Calculated properties

tetragonal perovskite BaTiO3, silicon dopant on a titanium site; r²SCAN with HSE06 band edges + a polaron self-interaction correction (remark: the perfect host is probably unstable at 0 K; a charge may not be stable; such peaks were too low in GaN); emission peak if radiative (electron capture at charge +1): 1.10 eV
MIM structure with a monoclinic HfO2(010) dielectric and TiN(001) electrodes, O atom (bonded to 3 Hf at 2.01 to 2.25 Å; 2.8 Å from the defect's centre; 3.0 Å into the monoclinic HfO2(010) from the electrode's outer plane) at a Ti vacancy (in the electrode's outer plane) in a stack; PBEsol ΔSCF on r²SCAN geometries (remark: atoms' shifts narrowly missed their lab check; one small model of the interface; the stack has a lower, rebuilt form); core-level O 1s binding-energy shift (relative to the same atom without the defect): -0.08 eV; initial-state part of the O 1s shift (relative to the same atom without the defect): -0.38 eV; final-state (screening) part of the O 1s shift (relative to the same atom without the defect): 0.30 eV
β-ZrF4 (100) facet, reaction ZrH* + 3 F* → Zr vacancy + ZrHF3(g) at a top Zr atom (originally bonded to 6 F), 1.54 nm² cell; rev-vdW-DF2//r²SCAN+rVV10 (remark: not checked against measurements); desorption energy of the etch product: 2.55 eV
wurtzite AlN doped with 33.3% Sb on the cation sites, stress-free, one quasi-random Al32Sb16N48 cell, single domain; HSE06 (remark: the same calculation in r2SCAN+rVV10 missed its lab check); piezoelectric constant d31: -0.4 pm/V; piezoelectric constant d15: -2.4 pm/V
CHC* → CH* + C* on Si-terminated CoSi2(111); harmonic transition-state theory on rev-vdW-DF2 (remark: this method missed its lab check on barriers; the surface itself rearranges); log10 of the backward rate constant in s⁻¹ (300 °C, per site at unit coverages): 9.9
H-covered InP(001)-2×2, reaction Al(CH3)3(g) + H* → Al(CH3)2* + CH4(g) (exchange with a surface group; the molecule's C atom bonds to the surface group's H atom, and the rest of the molecule stays on the surface) at a surface P atom, one H on each dimer, 1.39 nm² cell; r²SCAN+rVV10 (remark: not checked against measurements); activation barrier (from the adsorbed state): 0.88 eV; transition-state energy (relative to the separated reactants): -0.23 eV; reverse barrier (from the adsorbed products): 0.95 eV
single Li atom on freestanding pristine monolayer 1H-MoSe2, where it lands, in a periodic sheet of 81 atoms; r²SCAN+rVV10 (remark: the spin state depends on the k-mesh); highest filled level relative to the vacuum (on the atom's side): -3.71 eV; lowest empty level relative to the vacuum (on the atom's side): -3.61 eV
the gas-phase dissociation FeH2(CO) → FeH(CO) + H; B2GP-PLYP-D3(BJ)//ωB97X-D3(BJ) (remark: not checked against measurements; a ground state's spin is unsure; spin-contaminated); bond dissociation energy at 0 K: 1.44 eV
bare Ru(0001), reaction [C6H6N]* + Ru(PhEt)(Et-chd) → [C6H6N]Ru(PhEt)* + Et-chd (Ru(PhEt)(Et-chd) = (1-ethyl-1,4-cyclohexadiene)(ethylbenzene)ruthenium) at a full inhibitor layer of aniline (bound by aniline → C6H6N* + ½ H2; 1.9 per nm²), 1.57 nm² cell; rev-vdW-DF2//r²SCAN+rVV10 (remark: not checked against measurements; from a constrained structure, not a true saddle; the true top may be higher); transition-state energy (relative to the separated reactants): 0.76 eV; activation barrier (from the adsorbed state): 1.70 eV
4H-SiC, cobalt dopant on a silicon site, on the hexagonal site of Si, net spin 0 μB at charge +1 and 1 μB at charge 0; DD-r²SCAN (remark: a lower electronic state was found; such values missed their lab check); vertical emission energy if radiative (electron capture at charge +1): 2.12 eV; vertical photoionization energy (electron release from charge 0): 2.99 eV; vertical emission energy if radiative (hole capture at charge 0): 0.51 eV; vertical photoionization energy (hole release from charge +1): 1.38 eV
C at the Σ9 (221)[1-10] symmetric tilt grain boundary in bcc Mo, interstitial, 3.36 solute atoms per nm²; LAK + Landauer transport (remark: the same calculation in r2SCAN missed its lab check on pure metals' clean boundaries; may not be converged); specific resistance added to the clean boundary's: 0.126 fΩ m²; specific resistance: 1.07 fΩ m²; mean electron reflection probability: 55.2 %; Landauer conductance per area: 0.5155 ×10¹⁵ S/m²
SiF(NH2)2(NHSiH3) + H3PO4 reaction leading to SiH3(NH2) + SiF(NH2)2(OP(O)(OH)2) in an aqueous medium, undissociated molecules at 1 mol/L in pure water, no explicit solvent; PBE0-D3(BJ)/SMD//B3LYP-D4 (remark: checked against only a few measurements); Gibbs energy of reaction at 25 °C: -42.3 kJ/mol
the first intermediate in the aqueous cleavage of the Hf-O bond of Hf(OH)3-OHf(OH)3 (a cluster model of HfO2) by acetic acid, 3 further explicit waters, etchant at 1 mol/L, a path on which the metal first binds the new group; at this point: with the bond whole and a new group other than water on the metal; ωB97M-V/SMD//B3LYP-D4; Hf-O Wiberg bond order (bond to the leaving group): 0.45; intrinsic atomic orbital charge on the central Hf: 1.71 e; intrinsic atomic orbital charge on the leaving O: -0.82 e
N on O's site in amorphous Ga-Zn oxide (Ga:Zn = 1:1), at an O site originally bonded to Ga at 1.83 Å, Ga at 1.84 Å, Zn at 1.98 Å; r²SCAN (remark: a learned potential made the glass; not checked against measurements, and a related check on crystals missed; the RPA puts such levels lower in energy; one site in one model); transition level below conduction band (+1/-1): 1.69 eV
amorphous-state HfF4, reaction Hf* + 4 F* + 3 Zn(C2H5)2(g) → Hf vacancy + HfF(C2H5)3(g) + 3 ZnF(C2H5)(g) at a top Hf atom (originally bonded to 6 F), 1.39 nm² cell; HSE06-D3(BJ)//r²SCAN+rVV10 (remark: r2SCAN+rVV10 missed its lab check on which materials etch; one site of one small amorphous model); overall reaction energy per atom removed: 6.21 eV
reaction of Si(OH)3-OPO(OH)2 (phosphosilicate glass model cluster) with H3PO4 in water to break the Si–O bond, 3 further explicit waters, etchant at 1 mol/L, associative path; LC-ωPBE-D3(BJ)/SMD//B3LYP-D4 (remark: this method missed its lab check); Gibbs energy barrier at 25 °C (largest rise from the reactants or any minimum reached first): 28.8 kJ/mol; log10 of the Eyring rate per bond in s⁻¹ (25 °C, 1 mol/L of etchant): 7.8
near-interface dangling-bond defect on a C atom bonded to three Si atoms, in SiO2 on the polar (0001)/(000-1) surfaces of 4H-SiC, 0.8 Å into the 4H-SiC from interface 2, the C face, (000-1), of 4H-SiC against SiO2, total charge +1, reaction: among the atoms of C-H + H in a bond of the channel, a step that breaks C-H and Si-H and forms C-H and C-Si; r²SCAN + harmonic transition-state theory (remark: one path at one site in one model; a more direct path may be much lower; the reactants have a lower arrangement; only H's modes are counted; no tunnelling; the same calculation in HSE06 missed its lab check); kinetic isotope effect on the forward rate, hydrogen over deuterium (at 125 °C): 3.1; kinetic isotope effect on the forward rate, hydrogen over deuterium (at 400 °C): 2.1
aqueous reaction in which the HO2⁻ anion oxidizes the germanium–silicon bond of the SiGe model cluster GeH(SiH3)2-SiH3, 3 further explicit waters, etchant at 1 mol/L, multistep oxidation; r²SCAN-D4/SMD//B3LYP-D4 (remark: this method missed its lab check; the change with temperature is unreliable; ωB97M-V's barriers for Ge and SiGe are far above those from measured etch rates); log10 of the Eyring rate per bond in s⁻¹ (80 °C, 1 mol/L of etchant): 6.1
ZnInGaO4 (space group R3m), chromium dopant on an indium site, ordered model, neutral, 3 unpaired electrons, 1e20 defects/cm³; r²SCAN + T-matrix and Boltzmann transport (remark: this method missed its lab check; leaves out scattering by the defect's spin or reorientation; the real, disordered material conducts heat much less well); mean phonon-defect scattering rate from the force-constant change alone (0.5 THz): 0.0020 ns⁻¹; mean phonon-defect scattering rate from the force-constant change alone (1 THz): 0.032 ns⁻¹; mean phonon-defect scattering rate from the force-constant change alone (1.5 THz): 0.17 ns⁻¹; mean phonon-defect scattering rate from the force-constant change alone (2 THz): 0.57 ns⁻¹; mean phonon-defect scattering rate from the force-constant change alone (3 THz): 19 ns⁻¹; mean phonon-defect scattering rate from the force-constant change alone (4 THz): 20 ns⁻¹
a free-standing (100) film of 6 cation layers cut from monoclinic (P21/c) HfO2, in-plane lattice relaxed, with areas as cut, bare; one-shot HSE06 on r²SCAN+rVV10 orbitals and geometries (remark: this method missed its lab check; the k-mesh can miss a band edge); ionisation energy (from the bulk band edge, mean of both faces): 8.68 eV
NaCl-type AlN with 4.17% Zn and 4.17% Si substitution on the cation sublattice, stress-free, one quasi-random Al44Zn2Si2N48 cell; r²SCAN+rVV10; mean Bader charge of Al: 2.54 e; mean Bader charge of Si: 3.15 e; mean Bader charge of Zn: 1.22 e; mean Bader charge of N: -2.52 e
BaPd2Sb2 (space group I4/mmm), r2SCAN structure; r²SCAN + spin-orbit coupling (remark: without dispersion, so weakly bound layers or chains may lie too far apart); ballistic conductance per area (across the (001) plane): 0.514 ×10¹⁵ S/m²; ballistic conductance per area (across the (100) plane): 0.439 ×10¹⁵ S/m²; ballistic conductance per area (across the (110) plane): 0.426 ×10¹⁵ S/m²; ballistic conductance per area (across the (101) plane): 0.454 ×10¹⁵ S/m²; ballistic conductance per area (across the (111) plane): 0.440 ×10¹⁵ S/m²
H3PO4-promoted Si–N hydrolysis of the silicon nitride model cluster Si(NHSiH3)(NH2)2-NH2 in water, 3 further explicit waters, etchant at 1 mol/L, associative path; LC-ωPBE-D3(BJ)/SMD//B3LYP-D4 (remark: this method missed its lab check); Gibbs energy of the reactant complex relative to the separated reactants (25 °C): -17.7 kJ/mol; Gibbs energy of the first transition state relative to the separated reactants (Si-O forms, 25 °C): 6.5 kJ/mol; Gibbs energy of the first intermediate relative to the separated reactants (adduct, 25 °C): -24.0 kJ/mol; Gibbs energy of the second intermediate relative to the separated reactants (adduct, 25 °C): -68.3 kJ/mol; Gibbs energy of the third transition state relative to the separated reactants (Si-N breaks, 25 °C): -34.8 kJ/mol; Gibbs energy of the product complex relative to the separated reactants (25 °C): -75.7 kJ/mol
bixbyite In2O3 (space group Ia-3), interstitial H next to interstitial O, in its lowest form at each charge; DD-r²SCAN (remark: not checked against measurements); lowest principal value of the elastic dipole (positive if it expands the crystal) (charge -1, Fermi level at the valence band top): 8.1 eV; middle principal value of the elastic dipole (positive if it expands the crystal) (charge -1, Fermi level at the valence band top): 15.9 eV; highest principal value of the elastic dipole (positive if it expands the crystal) (charge -1, Fermi level at the valence band top): 15.9 eV
methylated amorphous SiO2 (a model of SiOCH), with 2.8 Si-CH3 and 1.4 OH per nm², reaction O-H* + Ru(tmm)(CO)3 → O-Ru(CO)3(tmm·H)* (Ru(tmm)(CO)3 = tricarbonyl(trimethylenemethane)ruthenium) at a full inhibitor layer of butyltrihydroxysilane (bound by Si(nBu)(OH)3 → SiC4H11O3* + H*; 2.8 per nm²), less one molecule per cell,, 1.45 nm² cell; ωB97M-V//r²SCAN+rVV10 (remark: not checked against measurements; a surface atom is drawn up, over an unknown barrier; one patch of a glass that a learned potential made; the slab may have a lower form); reaction energy (from the separated reactants to the adsorbed products): -0.36 eV
gaseous Pt(C2H5)(acac), acac: acetylacetonate; ωB97X-D3(BJ) (remark: a species has a lower, rearranged form); dipole moment: 0.42 D
zinc-blende Si0.5Ge0.5 (space group F-43m), tungsten dopant on a silicon site, an ordered alloy, net spin 2 μB at charge 0 and 1 μB at charge -1; r²SCAN (remark: the same atoms are lower as another defect; the spin is unsure; one charge would lose its carrier to a band; such values missed their lab check); relaxation energy (charge 0, from the geometry of charge -1): 0.04 eV; Huang Rhys factor (charge 0, from the geometry of charge -1): 1.8; effective phonon energy (charge 0, along the 0/-1 configuration coordinate): 24 meV; relaxation energy (charge -1, from the geometry of charge 0): 0.04 eV; Huang Rhys factor (charge -1, from the geometry of charge 0): 1.7; effective phonon energy (charge -1, along the 0/-1 configuration coordinate): 24 meV
α-Al2O3, silicon–vacancy defect pair (Si_{Al}–V_{O}), in its lowest form at each charge; HSE06 (remark: not checked against measurements); change in formation energy at a hydrostatic volume change of -1.5% (charge -1, Fermi level at the valence band top): 171 meV; change in formation energy at a hydrostatic volume change of +1.5% (charge -1, Fermi level at the valence band top): -184 meV; change in formation energy at -2% biaxial strain in the (001) plane (charge -1, Fermi level at the valence band top): 166 meV; change in formation energy at +2% biaxial strain in the (001) plane (charge -1, Fermi level at the valence band top): -546 meV; change in formation energy at -1% strain under uniaxial stress along [100] in the most favourable orientation (charge -1, Fermi level at the valence band top): -83 meV; change in formation energy at +1% strain under uniaxial stress along [100] in the most favourable orientation (charge -1, Fermi level at the valence band top): -224 meV
P-for-Se substitution in a suspended 2H Janus MoSSe monolayer; HSE06; most stable charge with Fermi level in mid gap: -1 e; highest stable charge: 0.00 e; lowest stable charge: -1 e
an O vacancy holding two H in amorphous In-Ga-Zn oxide (In:Ga:Zn = 2:1:2); DD-PBE0 (remark: a learned potential made the glass; not checked against measurements); standard deviation over sites of the reaction energy per H of filling the vacancy from H2 gas (charge 0 when empty and 0 when filled, Fermi level at the conduction band minimum): 0.21 eV; standard deviation over sites of the reaction energy per H of filling the vacancy from H2 gas (charge +2 when empty and 0 when filled, Fermi level at the conduction band minimum): 0.30 eV
fourth intermediate in the aqueous cleavage of the Si-N bond of Si(NH2)3-NHSiH3 (a cluster model of silicon nitride) by acetic acid, 3 further explicit waters, etchant at 1 mol/L, associative path; at this point: adduct; B3LYP-D4/C-PCM; Si-N distance (bond to the leaving group): 2.010 Å
clean monoclinic WO3(001), ordered monolayer of the carboxylic acid C5H10O2 (R-COOH → RCOO* + H*, R = butyl, H* on a surface anion), 3.69 molecules per nm², 2 per cell; BEEF-vdW on rev-vdW-DF2 geometries (remark: not checked against measurements; protons moved, so the layer isn't quite the equation's product); reaction energy per molecule (from the uncoated surface and the gas, negative if favourable): -1.06 eV